Calculated properties

compound, system, theory, remark, log10 of the forward rate constant in s⁻¹ (200 °C), log10 of the forward rate constant in s⁻¹ (300 °C), log10 of the forward rate constant in s⁻¹ (400 °C), "log10 of the backward rate constant in s⁻¹ (300 °C, per site at unit coverages)"
reaction Rh(EtCp)(cod)* → Rh(cyclo[CH2CH2CHCHCH2CHCHCH])(EtCp)* + H* on Rh(211), "cod: 1,5-cyclooctadiene", harmonic transition-state theory on rev-vdW-DF2, "this method missed its lab check on barriers; an adsorbate's ring lies on the surface, and has nearly left its metal", 9.1, 9.8, 10.3, -0.4